crystal, system, functional, remark, reciprocal of the direction-averaged inverse hole effective mass [m₀]
orthorhombic BaTiO3, under +3.6% shear between [001] and [010], HSE, doubtful, 1.205